Sb2Te3 [R-3m] (under -1% of biaxial strain in the (0001) plane) was studied in revPBE+D3(BJ), where its calculated electronic gap between occupied and empty levels equals 0.016 eV. Within LDA, a Te_Sb center in InGaPSb [#25] (25% Te) is found to have a calculated electronic gap between occupied and empty levels of 0.000 eV.